crystal	space group	method	remark	formation energy from the elements [eV atom⁻¹]
MnRuI6	C2/m, no. 12	r2SCAN+rVV10	-	-0.6
Pd2AgCu2In	P-6m2	RPA@r2SCAN	-	-0.2
Cu2CdGeSe2Te2	C2	MACE-MPA-0 (machine-learned potential)	-	-0.3
Lu3PdNi2	P4/mmm, no. 123	r2SCAN meta-GGA	-	-0.6
Sn2Te	Cmcm, no. 63	rVV10	-	0.0
CuBiO2	P2_1/m, no. 11	rev-vdW-DF2	-	-1.0
Ag3O2	R-3m, no. 166	MACE-MPA-0 (machine-learned potential)	-	-0.1
Ti5In4Si	P4/mmm	DFT (PBEsol)	-	-0.3
SrGeF6	R-3m	SCAN	doubtful: it includes the strain energy of another functional's geometry	-3.3
Cu5Fe	Cmmm, no. 65	DFT-LDA	doubtful: it includes the strain energy of another functional's geometry	0.2
HgCd3Se2Te2	P3m1	PET-MAD-S 1.6+D3(BJ) (machine-learned potential)	-	-0.5
Pt2PdFe3	P3m1, no. 156	DFT-LDA	doubtful: it includes the strain energy of another functional's geometry	0.1